DFT results

formula  system  theory  remark  greatest barrier out of a local minimum on the reaction path [eV]  reaction energy for desorption of the gaseous product [eV]
Co native oxide surface model: wurtzite CoO(0001), 5.7 OH/nm², all bridging  reaction C2H5O* → C2H4 + OH* at a full inhibitor layer of ethanol (bound by EtOH + OH* → C2H5O* + H2O; 5.7 per nm²), A = 1.40 nm² per cell  rev-vdW-DF2//r2SCAN+rVV10  r2SCAN+rVV10 missed its lab check on layers' densities and losses; the reference surface relaxed to a lower form; this method nearly closes the oxide's gap  2.00  0.70